{"formula": "a-InGaZnO4 model prepared by cooling at 3 K/ps", "case": "Zn atom (bonded to 6 O at 2.04 to 2.46 Å), defect-free, melt-quenched sample 8", "xc": "HSE06 on r2SCAN geometries", "remark": "such values missed their lab check; a learned potential made the glass", "⁶⁷Zn quadrupolar coupling constant C_Q [MHz]": -13.1}
{"formula": "Be-for-Al substitution at the (10-10) 180° domain wall of wurtzite-structure AlN", "case": "zigzag inversion domain boundary (IDB*), charge state q = -1, one defect per 185 Å² of wall, planar wall motion", "xc": "r2SCAN+rVV10", "remark": "not checked against measurements", "domain-wall motion barrier without the defect, for the same wall area [eV]": 6.034}